{"formula": "polar orthorhombic (Pca21) ZrO2 with Sc on 12.5% of the cation sites and compensating vacancies on 3.12% of the O sites", "case": "film orientation (111), biaxial strain 0%, one Zr28Sc4O62 SQS, switching path: uniform, polar ↔ spacer layer swap", "xc": "r2SCAN+rVV10", "remark": "the polar phase is strongly distorted", "average anion displacement relative to the cations [Å]": 0.424, "Z* of an anion averaged over its travel [e]": -1.97}
{"formula": "reaction of H3O⁺(aq) with the InSb model cluster InCl2(H2O)-SbH2 that hydrolyzes the In–Sb bond", "case": "3 additional explicit water molecules, 1 M etchant, hydrolysis", "xc": "r2SCAN-D4/SMD//B3LYP-D4", "remark": "this method missed its lab check; the change with temperature is unreliable; the metal has fewer neighbors than in many solids, so may react far more easily than its film; the metal may hold too few waters; ωB97M-V's barriers on metals are below measured ones", "log10 k (Eyring, per bond, k in s⁻¹, 80 °C, 1 M etchant)": -3.1, "log10 k (Eyring, per bond, k in s⁻¹, 160 °C, 1 M etchant)": -2.0}
{"formula": "O diffusion along the Σ19 (331)[1-10] symmetric tilt grain boundary in fcc Cu", "xc": "DFT-r2SCAN", "remark": "this method missed its lab check", "Em(O_i) along [1-10] [eV]": 0.16, "Em(O_i) along [11-6] [eV]": 1.21}
{"formula": "a-SiO2 surface, OH coverage 4.1 nm⁻²", "case": "reaction O-H* + O-SnBr3* → (O)2SnBr2* + HBr (later ligand exchange; following O-H* + SnBr4 → O-SnBr3* + HBr; the grafted Sn is bonded to one O of the surface), lateral cell area of 1.45 nm²", "xc": "RPBE//r2SCAN+rVV10", "remark": "not checked against measurements; one patch of a glass that a learned potential made", "ΔE_rxn (separated products) [eV]": 1.00, "energy of reaction to the adsorbed products (desorption not included) [eV]": 1.10, "desorption energy of the gas-phase product [eV]": -0.10}
{"formula": "amorphous In-Ga-Zn-O (In:Ga:Zn = 2:1:3)", "case": "O atom (neighbours Zn at 2.01 Å (which has 4 O), Zn at 2.09 Å (5 O), In at 2.16 Å (6 O), In at 2.30 Å (6 O)), undefected host, quenched structure no. 1, broadening width 1 eV, energies corrected to reproduce the experimental peak in ZnO", "xc": "r2SCAN with half a core hole", "remark": "such values missed their lab check; a learned potential made the glass", "oxygen K-edge photoabsorption onset (defined by σ reaching 0.25 Mb) [eV]": 531.64, "center of gravity of the O K-edge absorption from 528 to 548 eV [eV]": 538.05, "energy position of peak 1 of 2 in the O K-edge X-ray absorption near-edge structure [eV]": 534.1, "O K-edge absorption peak energy (2nd of 2 peaks) [eV]": 539.2}
{"formula": "beta-Ga2O3", "sg": "C2/m", "case": "Ca on Ga's site, charge 0, spin 1/2, on the Ga site with 6 O at a mean 2.00 Å, about C1 symmetry, nucleus: Ga with 4 O at 1.81 to 1.91 Å, 1.91 Å from the atom with the most spin", "xc": "DFT-HSE06", "remark": "the isotropic part lacks core polarization", "isotropic hyperfine parameter a(⁶⁹Ga) [MHz]": -73.8, "Ga-69 dipolar hyperfine constant A_dip (A∥ = A_iso + 2A_dip) [MHz]": 1.92}
{"formula": "4H-CSi", "case": "point defect Fe_i, 4H polytype, charge +2, atom: Si with 4 C at 1.79 to 1.96 Å and 1 Fe at 2.11 Å, 2.1 Å from the defect", "xc": "DFT-r2SCAN", "Si Bader charge q (ground state) [e]": 2.68, "defect-induced change in the Bader charge on silicon [e]": -0.05}
{"formula": "a single C adatom on Rh(111)", "xc": "DFT-PBEsol", "dTS(ad–Rh), shortest, lowest-barrier hop [Å]": 1.81, "hTS of the easiest hop (zero at the clean surface's outermost atom) [Å]": 1.14, "atoms-in-molecules (AIM) charge at the saddle point of the minimum-barrier hop [e]": -0.34, "abs(ms) of the adatom from Hirshfeld partitioning, saddle point of the lowest-barrier hop [Bohr magnetons]": 0.00}
{"formula": "diamond cubic Si", "case": "nearest-neighbor C_Si–C_Si pair, spin state with total moment 0 μB for defect charge 0 and 1 μB for defect charge -1", "xc": "HISS", "remark": "the spin is unsure; may be a broken-symmetry spin state; the pair isn't bound at some charges; such values missed their lab check", "luminescence band width at 0 K for capture of an electron by the defect with charge 0 [eV]": 0.16, "emission FWHM at 0 K for hole capture in charge state -1 [eV]": 0.18}
{"formula": "3R-MoS2", "sg": "R3m", "case": "point defect Ce_Mo", "xc": "r2SCAN+rVV10", "remark": "this charge state isn't settled", "QTAIM charge of the Ce atom with the defect in the 0 charge state [e]": 1.68}
{"formula": "a (110) superlattice of perovskite SrTiO3 and CaTiO3", "case": "3 and 1 cation planes in turn, stress-free, space group Pnc2, pseudocubic axes a ≤ b", "xc": "r2SCAN+rVV10", "remark": "this method missed its lab check; the cell is polar, so this may be a frozen ferroelectric's response; omits the quantum motion that keeps real SrTiO3 non-polar", "soft-mode frequency along the a axis [cm-1]": 65, "ω_soft (E ∥ b) [cm-1]": 65, "frequency of the soft mode polarized along c [cm-1]": 70, "proportion of the ionic dielectric response along a arising from the soft phonon": 0.50, "proportion of the ionic dielectric response along b arising from the soft phonon": 0.50, "soft-mode fraction of the ionic dielectric tensor component ε_ion,cc": 0.42}
{"formula": "c-In2O3", "case": "nearest-neighbor Si_In–Mg_In pair, charge +1, spin 1/2, on the In site with 6 O at a mean 2.18 Å and the In site with 6 O at a mean 2.19 Å, about C1 symmetry, nucleus: In with 6 O at 2.12 to 2.29 Å, 2.24 Å from the atom with the most spin", "xc": "DD-PBE0 on HSE06 geometries", "remark": "a lower, rearranged state exists; the isotropic part lacks core polarization", "indium-115 isotropic HFC constant [MHz]": -63.2, "axial component of the ¹¹⁵In hyperfine tensor, (A∥ − a_iso)/2 [MHz]": -2.53}
{"formula": "OH-terminated anatase TiO2(001) (4.7 terminal OH nm⁻²)", "case": "C atom (in C7H18NSi, which has no bond to the surface; bonded to 2 H, N and C; one of 2 alike) of reacted trimethyl(pyrrolidino)silane (turned into C7H18NSi (with H from the slab, with no bond to the surface)), θ = 0.78 nm⁻²", "xc": "PBEsol ΔSCF on r2SCAN+rVV10 geometries", "remark": "not checked against measurements; the real surface's full reconstruction is left out; other products may be lower", "core-level C 1s binding-energy shift (relative to C bonded to 2 H, N and C in gaseous SiMe3(NC4H8)) [eV]": 0.89}
{"formula": "monoclinic (P21/c) ZrO2 with Sn on 6.25% of the cation sites", "case": "clamped to the polar phase's (111) plane at +2% biaxial strain, in its own lowest orientation, one quasi-random Zr30Sn2O64 cell", "xc": "DFT-PBEsol", "remark": "not checked against measurements", "relative energy with respect to the ferroelectric Pca2_1 film [meV per formula unit]": -13.3}
{"formula": "ScAl7N8", "sg": "Cm", "case": "Ag on Al's site, an ordered alloy, on the 2a site with 4 N neighbours at a mean 1.91 Å", "xc": "r2SCAN with HSE06 band edges", "lower limit of the stable charge states [e]": -2}
{"formula": "Si0.5Ge0.5(100) in which the dimer Si carries OH and the dimer Ge carries H, alternating sides along the row", "case": "band of the bend of GeH bonded to three Si (2 modes per cell) at the reacting site after the step O-H* + HfCl4 → O-HfCl3* + HCl, A_cell = 1.2 nm²", "xc": "DFT-PBEsol", "remark": "one random arrangement of the alloy; the product may have lower forms", "harmonic vibrational frequency (intensity-weighted average) [cm-1]": 536}
{"formula": "monoclinic HfO2", "sg": "P21/c", "case": "In on Hf's site next to In on Hf's site, charge -1, spin 1/2, about C1 symmetry, nucleus: Hf with 7 O at 2.04 to 2.22 Å, 2.12 Å from the atom with the most spin", "xc": "PBEsol on HSE06 geometries", "remark": "this charge is never the stable one; the isotropic part lacks core polarization", "¹⁷⁷Hf isotropic hyperfine parameter a_iso [MHz]": -14.5, "¹⁷⁷Hf anisotropic hyperfine parameter b (A∥ = a + 2b) [MHz]": -0.38}
{"formula": "clean Ir(111) surface", "case": "band of the symmetric Ir-Si stretch of SiH bonded to three Ir (mixed with the bend of IrH bonded to 9 Ir and Si; 2 modes per cell) at the reacting site after the step SiH2Cl* → SiH2* + Cl* (earlier: SiH2Cl2 dissociates at its bond to Cl), A_cell = 1.0 nm²", "xc": "r2SCAN+rVV10", "remark": "such values missed their lab check in r2SCAN+rVV10; one H had left the Si atom beforehand, which the equation doesn't show; the product may have lower forms", "harmonic vibrational frequency (intensity-weighted average) [cm-1]": 454, "harmonic band position after H → D exchange [cm-1]": 380}
{"formula": "cubic diamond (C)", "case": "nearest-neighbor Si_C–S_C pair, charge -1, spin 1/2, about Cs symmetry, nucleus: C with 4 C at 1.53 to 1.55 Å, 2.36 Å from the atom with the most spin, mean of 2 alike", "xc": "DD-PBE0 on HSE06 geometries", "isotropic ¹³C hyperfine coupling constant [MHz]": 25.6, "axial component b of the carbon-13 hyperfine tensor (A∥ = a + 2b) [MHz]": 1.16, "Voronoi spin population of the atom [electrons]": 0.018}
{"formula": "amorphous In-Ga-Zn oxide (In:Ga:Zn = 10:1:1)", "case": "hydroxyl's O at interstitial H (charge -1; with two electrons trapped on metals)", "xc": "r2SCAN ΔSCF", "remark": "a learned potential made the glass; without the cell's charged background, about 0.2 eV higher per unit of positive charge; most sites may ionize in a larger cell; some sites aren't minima in HSE06; most sites include a lasting rearrangement of the glass; most sites are probably less stable than at charge +1", "average O 1s chemical shift for oxygen bonded to 3 In (10 sites, relative to the mean oxygen binding energy in the defect-free film) [eV]": 1.43}
{"formula": "CuAu-I ordered InGaAs2", "sg": "P-4m2", "case": "Si on In's site next to a vacancy of In, In and Ga in alternate (001) planes (the real alloy is mostly random), charge -1, Cs symmetry, local vibrational mode: the highest of 3", "xc": "DFT-r2SCAN", "KE(defect Si)/KE(mode)": 0.83, "mode kinetic energy fraction on As at 2.40 Å from the defect's Si": 0.10, "mode kinetic energy fraction on As at 2.43 Å from the defect's Si": 0.04, "inclination to the c axis of the motion of the silicon atom in the defect [degrees]": 82}
{"formula": "clean GaN(10-10) surface", "case": "ordered monolayer of the amine C18H39N (R-NH2 → RNH2*, R = octadecyl)", "xc": "rev-vdW-DF2", "remark": "not checked against measurements; a small difference, which magnifies errors; at one density or more, protons moved, so the layer isn't quite the equation's product", "grafting energy per additional molecule between grafting densities of 2.43 and 3.04 nm⁻² (negative = favourable) [eV]": -3.7, "grafting energy per additional molecule between grafting densities of 3.04 and 4.06 nm⁻² (negative = favourable) [eV]": -2.9}
{"formula": "Al3Pd2", "sg": "P-3m1", "case": "freestanding 1.17-nm-thick (10-10)-oriented thin film, 10 atomic layers, symmetric Al termination", "xc": "RPBE on rescaled r2SCAN geometries", "remark": "not checked against measurements", "E − E_bulk per atom (0 K, μ of excess atoms set to that of metallic Al) [eV atom⁻¹]": 0.212, "surface energy per nominal area at 0 K (excess atoms referenced to Al metal) [J/m²]": 1.21}
{"formula": "oxidative attack of aqueous H2O2, together with HCl, on the Si–Ge bond of the SiGe model cluster Si(GeH3)2(OH)-GeH3", "case": "3 additional explicit water molecules, 1 M preassociated etchant, stepwise oxidation", "xc": "r2SCAN-D4/SMD//B3LYP-D4", "remark": "this method missed its lab check; in ωB97M-V/SMD it lies below a neighboring minimum, so is no barrier from that side", "ΔG at 25 °C from the separated reactants to the first transition state (Si–O bond formation with hydrogen transfer) [kJ/mol]": 53.6}